Task: estimate the r2SCAN result for boron substituted for silicon at the (011) twin boundary in MnP-structured NiSi (1.51 solutes per nm² of boundary) (remark: not checked against measurements).
Answer: E_seg at the most stable site vs. the same site type in bulk NiSi (negative if bound) -0.19 eV

Q: What does ωB97M-V//ωB97X-D3(BJ) give for the gas-phase dissociative ionization e⁻ + HfH(NMe2) → HfH + NMe2⁺ + 2 e⁻ (remark: not checked against measurements; the spin-orbit correction may lower a closed shell slightly too much; a ground state's spin is unsure; the ion is taken intact, though it has a lower isomer)?
A: The minimum energy thermochemically required for the reaction at 0 K is 12.83 eV.

Q: What does PBEsol give for Sn guest atoms at the symmetric (10-12)[1-210] tilt boundary of hcp Ru (1.46 solutes per nm² of boundary) (remark: the same calculation in r2SCAN missed its lab check)?
A: The segregation energy at the most favorable segregation site, referenced to the lowest-energy bulk Ru site (negative means segregation is favorable) is -0.55 eV.

Q: What does LAK + Boltzmann transport with a constant mean free path give for rhombohedral As2NaSn2 (R-3m, No. 166) (r2SCAN lattice parameters and atomic positions) (remark: the same calculation in r2SCAN missed its lab check; without dispersion, so weakly bound layers or chains may lie too far apart; the mean Hall coefficient's sign depends on the scattering that is assumed; so anisotropic that a polycrystal's value can lie far from the mean)?
A: The low-field ordinary Hall constant at 295 K for a field applied along the a direction (positive if hole-like) is 7.02 ×10⁻¹⁰ m³/C, the low-field ordinary RH (295 K, H ∥ c) is 3.33 ×10⁻¹⁰ m³/C and the directionally averaged low-field Hall coefficient R0 at T = 295 K is 5.79 ×10⁻¹⁰ m³/C.

Q: What does rev-vdW-DF2 give for SiCl3CH3_ads → SiCl2CH3_ads + Cl_ads on silicon-terminated TiSi2(111) with the C54 structure (remark: this method missed its lab check)?
A: The activation energy from the adsorbed reactant is 0.72 eV and the transition-state energy referenced to the vapor-phase reactant is 0.32 eV.

Task: estimate the transition-state theory on HSE06-D3(BJ)//r²SCAN+rVV10 result for Mo(CO)6 adsorbed on amorphous Si3N4, surface groups: 4.3 NH2/nm² + 4.3 NH/nm² (1.16 nm² supercell, gas pressure 10 Pa) (remark: not checked against measurements; one patch of a glass that a learned potential made; the slab has a lower form).
Answer: common logarithm of the fraction of sites occupied by the intact molecule at equilibrium at 250 °C, disregarding reactions -7.3

Task: estimate the ωB97X-D3(BJ) result for gaseous ReI5⁻ (quartet, anion of: rhenium pentaiodide).
Answer: Hirshfeld charge on Re 0.15 e, lowest Hirshfeld (stockholder) charge at any one iodine centre -0.25 e, maximum Hirshfeld partial charge among the I atoms -0.14 e, Hirshfeld spin on Re 2.28, lowest Hirshfeld spin population (Nα − Nβ) on one I atom 0.14 and highest Hirshfeld atomic spin density on any I atom 0.17

Task: estimate the r²SCAN+rVV10 result for the band of the umbrella of CH3 bonded to C (one mode per cell) at the reacting site after the step O-H* + Si(nPr)Cl3 → O-Si(nPr)Cl2* + HCl on amorphous SiO2 surface with 4.1 OH groups per nm² (in-plane cell area of 1.5 nm²) (remark: not checked against measurements; one small patch, and a learned potential made the glass; the product may have lower forms).
Answer: infrared intensity I⊥ (per cell, field perpendicular to the surface plane) 0.5 km/mol

Task: estimate the r²SCAN+rVV10//rev-vdW-DF2 result for Al(N(CH3)2)F2* → Al(N(CH3)2)F* + F* on the Al/Co-terminated CoAl(110) surface (remark: the same calculation in rev-vdW-DF2 missed its lab check; no saddle was found on the path; the slab's lower magnetic state isn't used; the top lies below the separated reactants or products).
Answer: maximum energy along the proposed reaction path, relative to the adsorbed reactant 0.46 eV and Ea,app along the proposed path (gas-phase reactant as reference) -1.96 eV

Q: What does ωB97M-V//ωB97X-D3(BJ) give for the gas-phase reaction HfCl4 + HOSiH2OSiH2OH → Hf(OSiH2OSiH2OH)Cl3 + HCl (path: direct proton transfer from the second OH; second reactant: a molecular model of a pair of neighbouring silanols; surface modeled: silica)?
A: The κ_Eckart (highest TS, 100 °C) is 1, the κ_Eckart (highest TS, 200 °C) is 1, the κ_Eckart (highest TS, 300 °C) is 1 and the κ_Eckart (highest TS, 400 °C) is 1.

Task: estimate the r2SCAN result for wurtzite Ga0.75Sc0.25N with Lu on 12.5% of the cation sites (stress-free, one quasi-random Ga30Sc12Lu6N48 cell, uniform polarization reversal through the layered hexagonal structure) (remark: the same calculation in r2SCAN+rVV10 missed its lab check; real films switch at far lower fields).
Answer: intrinsic switching field from the maximum slope of the energy path, forward 17.8 MV/cm and intrinsic coercive field from the maximum slope of the switching path, backward 17.8 MV/cm

Q: What does rev-vdW-DF2 on r²SCAN+rVV10 geometries give for a single Pt atom adsorbed on a free-standing 1H-MoS2 monolayer containing one substitutional Nb at one Mo site (remark: the same calculation in r2SCAN+rVV10 missed its lab check)?
A: The −ΔE_ads at the most stable site, relative to the free atom is 3.49 eV, the saddle-point energy for passing through, measured from the free-atom limit is 0.47 eV, the ΔE at the most stable site, relative to an adatom on the defect-free sheet is -0.41 eV and the saddle-point energy for permeation through the sheet, relative to an adatom on the pristine sheet is 3.56 eV.